DFT results

* Hg2Cd2MgSe5 in No. 5: DFT-r2SCAN E_f -0.7 eV per atom
* Al3Cu8CoTi4 in No. 123: DFT-r2SCAN (remark: doubtful) E_f -0.2 eV per atom
* SnWS2Se2 in No. 160: HSE06+D3(BJ) (remark: doubtful: it includes the strain energy of another functional's geometry) E_f -0.4 eV per atom
* TiGeO4 in No. 119: DFT-r2SCAN E_f -2.6 eV per atom
* RuMn in No. 74: PET-OMat-S (machine-learned potential) E_f 0.1 eV per atom
* IrSrBaO4 in No. 65: mBEEF (remark: doubtful: it includes the strain energy of another functional's geometry) E_f -2.1 eV per atom
* TiCdK2O4 in No. 82: DFT-HSE06 (remark: doubtful: it relaxed to a cell whose proportions differ from the given one's by over 8%) E_f -2.1 eV per atom
* SnBa2Te3 in No. 164: rSCAN (remark: doubtful: it includes the strain energy of another functional's geometry) E_f -1.4 eV per atom
* C7H3F2N in No. 11: rVV10 E_f -0.3 eV per atom
* SnZrSr2O6 in No. 14: SevenNet-0 (machine-learned potential) E_f -2.8 eV per atom
* ZnPt2Sc in No. 225: DFT (LDA) E_f -0.9 eV per atom
* Ga3N2As in R3: DFT-PBEsol E_f -0.2 eV per atom
* Al2In3N3Sb2 in No. 44: DFT-r2SCAN E_f -0.1 eV per atom
* WC-type ZrSe in No. 187: MS1 E_f -1.4 eV per atom
* Pb5Sn3 in P4/mmm: r2SCAN-L (remark: doubtful: it includes the strain energy of another functional's geometry) E_f 0.1 eV per atom
* LaSbS in No. 129: vdW-DF3-opt2 (remark: doubtful: it includes the strain energy of another functional's geometry) E_f -1.7 eV per atom
* Pt7Pd in Fm-3m: PET-MAD-S 1.6 (machine-learned potential) E_f 0.0 eV per atom
* ordered PbSe0.5S0.5 in No. 115: SevenNet-0 (machine-learned potential) E_f -0.4 eV per atom
* Mn2HfSr3O9 in No. 164: rSCAN (remark: doubtful: it includes the strain energy of another functional's geometry) E_f -3.0 eV per atom
* MnMg3O4 in No. 65: DFT-r2SCAN (remark: not the ground state) E_f -2.7 eV per atom
* Mo3Sr2O8 in No. 12: DFT-PBEsol E_f -2.4 eV per atom
* Rh8Mo in No. 139: DFT-r2SCAN E_f -0.1 eV per atom
* Mn2Ta5 in No. 12: MACE-MPA-0 (machine-learned potential) E_f -0.1 eV per atom
* Ni5CuGa4 in P4/mmm: DFT-r2SCAN E_f -0.3 eV per atom